DFT results

| Compound | Space group | System | Method | Lowest zone-center optical phonon frequency (negative if imaginary) [cm⁻¹] |
|---|---|---|---|---|
| ordered In0.75Ga0.25Se | R3m | +0.8% uniaxial strain along [11-20] | MACE-MPA-0+D3(BJ) (machine-learned potential) | 17.59 |
| ordered InAs0.8Sb0.2 | I-4 | +1.2% shear strain between [001] and [110] | PET-OMat-S (machine-learned potential) | 53.31 |
| cubic magnesium peroxide | - | -4.5% biaxial strain in the (001) plane, other dimensions held | HISS | 220.0 |
| BaRh2In | R-3m | - | PET-OMAD-S (machine-learned potential) | 50.19 |